DFT results

formula, symmetry, case, functional, remark, result
La₂CuPd₅Ni₄, "Cmmm, no. 65", -, MACE-MPA-0 (machine-learned potential), -, GH 48.92 GPa; polycrystalline Young's modulus (Hill) 128.9 GPa; highest Γ-point phonon frequency of the simulation cell 273.6 cm⁻¹; ν (Hill average) 0.318; longitudinal acoustic velocity (polycrystalline average) 4.496 km/s; aggregate shear-wave velocity VS 2.325 km/s
ScGaAl2O6, P-3m1, -, DFT (PBEsol), -, computed widest band gap in the vicinity of the Fermi level 3.373 eV; computed E_gap (HOMO-LUMO) 3.373 eV
ScNi₂AsO₆, "R3, no. 146", "substitutional Cd impurity at the Sc site, 1 in 4", r2SCAN0, -, M_tot per cell 1 μB; max. atomic spin moment ms 1.767 μB
RhPt₂Ge₄ (010) surface, "C2/m, no. 12", 6.7 Å film, SevenNet-0 (machine-learned potential), -, E_surf 0.85 J m-2
Ba₃FeBi₂O₉, "P3̄m1, no. 164", "neutral O vacancy (next to 2 Bi), 30-atom cell", hybrid DFT (HSE06), -, DOS near EF (about ±0.4 eV) 0.074 states/eV per atom; spin polarization near the Fermi level 24.17 %; M_tot per cell 8.527 μB; max. atomic spin moment ms 3.919 μB
Mg₂FeGa₃, "P6₃/mmc, no. 194", -, PBEsol+DMFT, -, maximum dynamically screened moment of a d shell in the paramagnetic state 0.786 μB; largest instantaneous d-shell moment m_inst 1.873 μB; quasiparticle mass enhancement 1/Z 1.677
Zn₃In₂Se₆, "P3m1, no. 156", "neutral interstitial Cu, 33-atom cell", DFT-LDA, doubtful, M_tot per cell 0.000 μB; max. atomic spin moment ms 0.000 μB
Mg₃Si₂ (100) surface, "P4₃2₁2, no. 96", 10.4 Å film, DFT (r2SCAN), -, mean nearest-neighbor separation 2.584 angstrom; slab thickness d between the centres of the outermost atoms 9.048 angstrom; minimum interatomic distance 2.383 angstrom
AgSn₂Sb (112̄0) surface, "R3̄m, no. 166", 4.2 Å film, SCAN+rVV10, doubtful: it includes the strain energy of another functional's geometry, E_surf 0.56 J m-2
LaInPo₂ (110) surface, "Amm2, no. 38", 9.7 Å film, vdW-DF, -, electron affinity χ 3.34 eV
InGa₄As₂Sb₃, "R3m, no. 160", -, PET-MAD-S 1.6 (machine-learned potential), -, ΔEf -0.29 eV per atom
Ag2PdSnF8, P-1, -, DFT (PBEsol), -, V/N 15.3 Å^3/atom